* Cl-covered Ge(111), reaction GeCl2(g) + Cl* → GeCl3* (insertion in a surface bond) at a surface Ge atom, 1.25 nm² cell: r²SCAN+rVV10 ΔZPE‡ (transition state minus adsorbed state) 0.01 eV, ZPE correction to the transition state energy, referenced to the separated reactants 0.02 eV, change in zero-point energy on adsorption, before reaction 0.01 eV, ΔE_ZPE of the product state, referenced to the separated reactants 0.04 eV
* OH-terminated α-cristobalite SiO2(101) with 4.9 OH nm⁻² as single silanols, reaction O-SiH(NMe2)2* + NH3 → O-Si(NH2)(NMe2)2* + H2 (co-reactant's ligand exchange; following O-H* + SiH(NMe2)3 → O-SiH(NMe2)2* + HNMe2; the grafted Si is bonded to one O of the surface), simulation cell of area 1.63 nm²: r²SCAN+rVV10 zero-point correction to the barrier height measured from the adsorbed reactants -0.05 eV, ZPE correction to the TS energy (relative to separated reactants) 0.04 eV, ZPE contribution to the adsorption energy of the intact reactant 0.09 eV, ZPE contribution to ΔE_rxn (separated products relative to separated reactants) -0.17 eV